[r2SCAN+rVV10, averaged at 300 K] orthorhombic Cs2LiInBi2 [Ibam]: mean hole mass = 0.51 mₑ
[PBE, averaged at 300 K] cubic Os2HfSn [Fm-3m]: mean hole mass = 0.131 mₑ
[r2SCAN+rVV10, averaged at 300 K] AuCrTeSe [R3m]: mean hole mass = 0.42 mₑ
[r2SCAN, averaged at 300 K] tetragonal Ca2SbI [I41/amd]: mean hole mass = 0.98 mₑ